Computed values

r²SCAN run on O vacancy occupied by a single H atom in a-SnO2, averaged across sites (remark: a learned potential made the glass; not checked against measurements; leaves out levels buried in the valence band, so may be too shallow; some of its traps are shallow in r2SCAN, and may ionise in a larger cell) finished: Ed − EC (filled KS defect level), q = -1 = -0.13 eV
HSE06 (relaxed in HSE06) run on V_OH defect (one H inside an O vacancy) in a-In-Sn-Zn-O with In:Sn:Zn = 4:1:1, averaged across sites (remark: a learned potential made the glass; not checked against measurements; leaves out levels buried in the valence band, so may be too shallow; some of its traps are shallow in r2SCAN, and may ionise in a larger cell) finished: Ed − EC (filled KS defect level), q = -1 = -0.71 eV